TiMoSSe3 (P3m1, #156), -0.8% biaxial strain in the (0001) plane by HSE06+D3(BJ) → calculated band gap E_g 0.00 eV
Ga4AlBP6 (P3m1, #156) by WC (remark: doubtful: it includes the strain energy of another functional's geometry) → E_form -0.29 eV per atom
Sr2AlNbO6 (Fm-3m), +1% biaxial strain in the (110) plane, other dimensions held by HSE06+BSE → binding energy E_b of the lowest-energy direct exciton 0.725 eV, BSE refractive index at 589 nm 2.198
Pb4Zn2SnTe7 (R3m, #160) by PBEsol → ρ 7.857 g/cm^3, average nearest-neighbor distance 3.053 Å, a-axis lattice constant 4.363 Å, c 75.81 Å, average of the 6 shortest interatomic distances from the Zn site 2.915 Å
PdFeOTe (P4/nmm, #129), -0.5% uniaxial strain along [110] by HSE06 (remark: doubtful: it relaxed to a cell whose proportions differ from the given one's by over 8%) → average volume per atom 17.3 Å^3/atom
cadmium hafnate (R-3, #148), +0.8% biaxial strain in the (10-10) plane by r2SCAN (remark: without LO-TO splitting) → highest-frequency Γ mode without LO–TO splitting 650 cm⁻¹
ordered Mg0.5Hg0.5S (R-3m, #166), +1% biaxial strain in the (0001) plane by r2SCAN → calculated band gap E_g 2.01 eV
ZnC4H4SeS3 (P1) by PBEsol → Hill shear modulus 8.99 GPa, VRH-averaged elastic modulus E 23.06 GPa, highest Γ-point phonon frequency of the simulation cell 2961 cm⁻¹, excess enthalpy over a mechanical mixture of C2 ZnC4H4S4 and C2 ZnC4H4Se4 1.601 meV per atom, Poisson's ratio (Hill) 0.282, longitudinal sound velocity v_l (polycrystalline) 3.651 km/s